Calculated properties

Q: What does optB88-vdW give for PbSrTi$_{2}$O$_{6}$ (P4/mmm) (remark: doubtful)?
A: The m$_{e}$* is 0.62 m_e.

Q: What does DFT (PBEsol) give for Lu$_{2}$S$_{2}$Te (Immm) (remark: doubtful)?
A: The m$_{e}$* is 0.56 m_e.

Task: estimate the rev-vdW-DF2 result for I$_{2}$Br (C2) (+1% strain along [100], no Poisson relaxation).
Answer: m$_{e}$* 0.71 m_e

Task: estimate the hybrid DFT (HSE06) result for SnS$_{2}$O$_{8}$ (C2/m) (at 2 GPa).
Answer: m$_{e}$* 0.69 m_e

Task: estimate the r2SCAN+D3(BJ) result for CS14 (R-3m) (at 6 GPa).
Answer: m$_{e}$* 0.60 m_e

Q: What does DFT (PBEsol) give for In$_{3}$Al$_{4}$As$_{6}$Sb (Imm2)?
A: The m$_{e}$* is 0.05 m_e.

Q: What does DFT (r2SCAN) give for In$_{5}$AlSb$_{6}$ (C222)?
A: The m$_{e}$* is 0.02 m_e.

Task: estimate the DFT (PBEsol) result for Cd3HgTe4 (Fmm2) (-0.75% uniaxial strain along [110]) (remark: doubtful: it relaxed to a cell whose proportions differ from the given one's by over 8%).
Answer: m$_{e}$* 0.03 m_e

Q: What does DFT (r2SCAN) give for Y$_{3}$ScO$_{6}$ (R$\bar{3}$)?
A: The m$_{e}$* is 0.59 m_e.

Q: What does r2SCAN+rVV10 give for SrSnS$_{2}$ (Amm2)?
A: The m$_{e}$* is 0.16 m_e.

Task: estimate the DFT (PBEsol) result for GeS$_{2}$ (I$\bar{4}$2d).
Answer: m$_{e}$* 0.82 m_e

Task: estimate the DFT (PBEsol) result for TlNiScF$_{6}$ (P312).
Answer: m$_{e}$* 4.89 m_e

Task: estimate the hybrid DFT (HSE06) result for Cs$_{2}$SnF$_{6}$ (Fm$\bar{3}$m).
Answer: m$_{e}$* 0.64 m_e

Q: What does DFT (PBEsol) give for TiMnO$_{4}$ (P2$_{1}$/c) ((001)-plane biaxial strain: +2%)?
A: The m$_{e}$* is 0.59 m_e.

Task: estimate the DFT (r2SCAN) result for SnTiO$_{3}$ (Amm2) (lattice fixed to that of GeTiO$_{3}$).
Answer: m$_{e}$* 1.00 m_e

Task: estimate the DFT (PBEsol) result for Ag$_{2}$SiSeTe$_{2}$ (Cmc2$_{1}$) (remark: doubtful: the gap is so narrow that the bands may be inverted).
Answer: m$_{e}$* 0.07 m_e

Q: What does r2SCAN+D3(BJ) give for Hf$_{2}$SnS$_{2}$Se$_{4}$ (P3m1)?
A: The m$_{e}$* is 0.46 m_e.

Q: What does hybrid DFT (HSE06) give for Cs$_{2}$InI$_{5}$ (P4/mmm)?
A: The m$_{e}$* is 0.44 m_e.

Task: estimate the EV93 result for Al$_{6}$Se$_{5}$S (P3m1) ((0001)-plane biaxial strain: -3%) (remark: doubtful).
Answer: m$_{e}$* 0.64 m_e

Q: What does HISS give for C$_{16}$H$_{16}$N$_{2}$Te$_{4}$ (P$\bar{1}$)?
A: The m$_{e}$* is 1.21 m_e.

Q: What does DFT (r2SCAN) give for Sr$_{2}$SnO$_{4}$ (P4$_{2}$/ncm)?
A: The m$_{e}$* is 0.39 m_e.

Q: What does r2SCAN+D3(BJ) give for AlGeTe$_{3}$ (P$\bar{3}$1m) (remark: doubtful)?
A: The m$_{e}$* is 0.29 m_e.

Task: estimate the hybrid DFT (HSE06) result for BN (P4$_{2}$/mnm).
Answer: m$_{e}$* 0.41 m_e

Q: What does hybrid DFT (HSE06) give for SrZnO$_{2}$ (R$\bar{3}$m) (+2% equibiaxial strain in (10$\bar{1}$0), other strain components zero)?
A: The m$_{e}$* is 0.51 m_e.